Computed values

Zr₂PdPtAl₂ (P6̄m2) by DFT-r2SCAN → ε_1 at 633 nm -3.4, ε″(633 nm) 16
TiAl3-type Pd₃In by DFT-r2SCAN → ε_1 at 633 nm -8.3, ε″(633 nm) 21
V₆MnIn (Pm3̄) by DFT-r2SCAN → ε_1 at 633 nm -8.6, ε″(633 nm) 27
VCoNi₂ (I4̄m2) by DFT-r2SCAN → ε_1 at 633 nm 1.1, ε″(633 nm) 44
MnCo₃H₄ (Pm3̄m) by DFT-r2SCAN → ε_1 at 633 nm 5.8, ε″(633 nm) 36
YNiZn₁₁ (C2/m) by DFT-r2SCAN → ε_1 at 633 nm -3.4, ε″(633 nm) 21
Nb₃Ni₂₀B₆ (Fm3̄m) by DFT-r2SCAN → ε_1 at 633 nm -3.3, ε″(633 nm) 33
high-temperature LaIr₂Si₂ by DFT-r2SCAN → ε_1 at 633 nm 1.7, ε″(633 nm) 14
Sr₂Ag₅Ga₂ (P4/mmm) by DFT-r2SCAN → ε_1 at 633 nm -6.6, ε″(633 nm) 14
PtZnGa (P4/nmm) by DFT-r2SCAN → ε_1 at 633 nm -21, ε″(633 nm) 9.9
MgAg₇Ga₂Sn₂ (Cmmm) by DFT-r2SCAN → ε_1 at 633 nm -19, ε″(633 nm) 18
CsCl-type ScCo by DFT-r2SCAN → ε_1 at 633 nm 4.3, ε″(633 nm) 18
SrNi4P2 (Cmmm) by DFT-r2SCAN → ε_1 at 633 nm -3.2, ε″(633 nm) 14
Ba2PdGe (Amm2) by DFT-r2SCAN → ε_1 at 633 nm 6.7, ε″(633 nm) 11
LaPdCuSi₂ (I4̄m2) by DFT-r2SCAN → ε_1 at 633 nm -0.18, ε″(633 nm) 12
Mg2Au3Al (Cmmm) by DFT-r2SCAN → ε_1 at 633 nm -28, ε″(633 nm) 22
MgPt₂Sn₂ (Pmmn) by DFT-r2SCAN → ε_1 at 633 nm -8.3, ε″(633 nm) 19
Y4Rh2In5 (P2/m) by DFT-r2SCAN → ε_1 at 633 nm -7.8, ε″(633 nm) 14
Fe₅Al₃ (Im3̄m) by DFT-r2SCAN → ε_1 at 633 nm -2.8, ε″(633 nm) 13
Mn₆RuRh (P4/mmm) by DFT-r2SCAN → ε_1 at 633 nm 3.4, ε″(633 nm) 27
ZrTi4Ni (P4/mmm) by DFT-r2SCAN → ε_1 at 633 nm -9.5, ε″(633 nm) 21
Mg₃Zr₂NbN₆ (C2/m) by DFT-r2SCAN → ε_1 at 633 nm 6.0, ε″(633 nm) 0.45
Sr₃Cd₈Ge₄ (I4/mmm) by DFT-r2SCAN → ε_1 at 633 nm 3.9, ε″(633 nm) 18
ScZrS₃ (P6̄c2) by DFT-r2SCAN → ε_1 at 633 nm 6.0, ε″(633 nm) 2.6